Calculated properties

compound	system	functional	remark	result
bimolecular gas-phase addition step H$_2$O + VOCl$_3$ → V(OH)$_2$Cl$_3$	-	PBE0-D3(BJ)//ωB97X-D3(BJ)	not checked against measurements	ΔH of reaction at 298 K 69.2 kJ/mol
formation of MoF$_5$ and SiH$_3$F from MoF$_6$ and SiH$_3$ via gas-phase abstraction	-	ωB97M-V//ωB97X-D3(BJ)	this method missed its lab check on transition metals' reaction enthalpies	ΔH of reaction at 298 K -285.7 kJ/mol; Gibbs free energy change for the reaction at 100 °C and 1 bar -298.5 kJ/mol; Gibbs free energy change for the reaction at 200 °C and 1 bar -301.4 kJ/mol; Gibbs free energy change for the reaction at 300 °C and 1 bar -304.2 kJ/mol; Gibbs free energy change for the reaction at 400 °C and 1 bar -306.9 kJ/mol
the gas-phase reaction Si(OCH3)3(CH2CH2CH3) + HOSiH2OSiH2OH → Si(OCH3)2(CH2CH2CH3)(OSiH2OSiH2OH) + CH3OH	second reactant: a molecular model of a pair of neighbouring silanols; surface modeled: silica	r2SCAN-D4//ωB97X-D3(BJ)	not checked against measurements	ΔH of reaction at 298 K -44.8 kJ/mol
gas-phase reaction Ir(acac)(cod) + H2 → IrH(cod) + Hacac	acac: acetylacetonato, cod: 1,5-cyclooctadiene	CCSD(T)//PBE0-D3(BJ)	not checked against measurements	enthalpy change of the reaction at 298 K 198.2 kJ/mol
the gas-phase reaction TeH(OEt) → Te + EtOH	-	ωB97M-V//PBE0-D3(BJ)	not checked against measurements; spin-orbit coupling is treated only roughly	enthalpy change of the reaction at 298 K 38.8 kJ/mol; Gibbs free energy of reaction at 298 K and 1 bar 5 kJ/mol; Gibbs free energy of reaction at 500 K and 1 bar -19 kJ/mol; Gibbs free energy of reaction at 700 K and 1 bar -42 kJ/mol
gas-phase reaction Al(Me-amd)Cl2 → AlCl2 + Me-amd	Me-amd: N,N'-dimethylacetamidinate	ωB97M-V//PBE0-D3(BJ)	not checked against measurements	molar reaction enthalpy at 298 K 521.1 kJ/mol
the gas-phase reaction Al(dmap)Cl2 → Al(dmap)Cl + Cl	dmap: 1-dimethylamino-2-propoxide	ωB97M(2)//PBE0-D3(BJ)	not checked against measurements	molar reaction enthalpy at 298 K 525.5 kJ/mol
gas-phase reaction CH3I → CH3 + I	-	r2SCAN-D4//PBE0-D3(BJ)	-	molar reaction enthalpy at 298 K 215.7 kJ/mol
gas-phase reaction HfI4 + HF → HfFI3 + HI	-	CCSD(T)//PBE0-D3(BJ)	-	enthalpy change of the reaction at 298 K -32.3 kJ/mol
the gas-phase reaction SiH3(NSi2H6) + HF → SiH3F + disilazane	NSi2H6: disilylamido	CCSD(T)//PBE0-D3(BJ)	not checked against measurements	enthalpy change of the reaction at 298 K -64.3 kJ/mol
gas-phase reaction TaF3 → TaF2 + F	-	optB88-vdW//PBE0-D3(BJ)	a ground state's spin is unsure	molar reaction enthalpy at 298 K 655.6 kJ/mol
gas-phase protolysis Ni(tmeda)Cl2 + HI → Ni(tmeda)ClI + HCl	tmeda: tetramethylethylenediamine	ωB97M-V//ωB97X-D3(BJ)	this method missed its lab check on transition metals' reaction enthalpies	ΔH of reaction at 298 K -15.5 kJ/mol; Gibbs free energy change for the reaction at 100 °C and 1 bar -14.9 kJ/mol; Gibbs free energy change for the reaction at 200 °C and 1 bar -14.4 kJ/mol; Gibbs free energy change for the reaction at 300 °C and 1 bar -13.9 kJ/mol; Gibbs free energy change for the reaction at 400 °C and 1 bar -13.4 kJ/mol
gas-phase reaction PI3 + NH3 → PI2(NH2) + HI	-	ωB97M(2)//PBE0-D3(BJ)	not checked against measurements	enthalpy change of the reaction at 298 K 16.2 kJ/mol
the gas-phase ligand exchange CrO2Cl2 + Zn(C2H5)2 → CrO2(C2H5)Cl + Zn(C2H5)Cl	-	PBE0-D3(BJ)//ωB97X-D3(BJ)	not checked against measurements; a species has a lower, rearranged form	ΔH of reaction at 298 K -99.7 kJ/mol
the gas-phase reaction Si(nPr)Cl3 + NH3 → Si(nPr)Cl2(NH2) + HCl	-	r2SCAN-D4//PBE0-D3(BJ)	-	enthalpy change of the reaction at 298 K 29.4 kJ/mol
TiF$_4$ + AlI$_3$ → TiF$_3$I + AlFI$_2$ (gas-phase ligand exchange)	-	PBE0-D3(BJ)//ωB97X-D3(BJ)	not checked against measurements	ΔH of reaction at 298 K 13.3 kJ/mol
the gas-phase reaction Zn(OEt)2 → Zn(OH)(OEt) + C2H4	-	ωB97M(2)//PBE0-D3(BJ)	not checked against measurements	enthalpy change of the reaction at 298 K 50.9 kJ/mol
gas-phase reaction Ni(EtCp)2 → NiH(EtCp) + cyclo[C(CHCH3)CHCHCHCH]	-	r2SCAN-D4//PBE0-D3(BJ)	not checked against measurements	molar reaction enthalpy at 298 K 263.3 kJ/mol
the gas-phase reaction Si2Cl6 + NH3 → Si(SiCl3)Cl2(NH2) + HCl	-	r2SCAN-D4//PBE0-D3(BJ)	-	enthalpy change of the reaction at 298 K 21.9 kJ/mol
the gas-phase reaction MoOCl4 + SiH(OSiH3)3 → MoH(O)Cl3 + SiCl(OSiH3)3	second reactant: a molecular model of a hydride; surface modeled: silica	PBE0-D3(BJ)//ωB97X-D3(BJ)	not checked against measurements	ΔH of reaction at 298 K -51.3 kJ/mol
gas-phase reaction MoO2Br → MoOBr + O	-	PBE0-D3(BJ)	not checked against measurements	molar reaction enthalpy at 298 K 586.5 kJ/mol; entropy of reaction at 298 K and 1 bar 142 J/(mol K)
insertion reaction SiH$_2$(CH$_3$)$_2$ + SiH$_2$ → CH$_3$SiH(CH$_3$)SiH$_3$ in the gas phase	-	PW6B95-D3(BJ)//ωB97X-D3(BJ)	-	ΔH of reaction at 298 K -229.8 kJ/mol
gas-phase reaction EtCpH → cyclo[C(CH2)CH2CHCHCH] + CH3	EtCpH: 1-ethylcyclopentadiene	ωB97M-V//PBE0-D3(BJ)	-	molar reaction enthalpy at 298 K 293.3 kJ/mol
gas-phase reaction AsH2(OtBu) → AsH + tBuOH	-	ωB97M-V//PBE0-D3(BJ)	not checked against measurements	enthalpy change of the reaction at 298 K 122.0 kJ/mol; Gibbs free energy of reaction at 298 K and 1 bar 77 kJ/mol; Gibbs free energy of reaction at 500 K and 1 bar 46 kJ/mol; Gibbs free energy of reaction at 700 K and 1 bar 15 kJ/mol